DFT results

Formula; Space group; Method; Density [g/cm³]; Energy above competing phases [meV/atom]; States at Fermi level [per eV per atom]
monoclinic Li13Co6RuO20; P2; r2SCAN+U; 4.45; 16; 0.17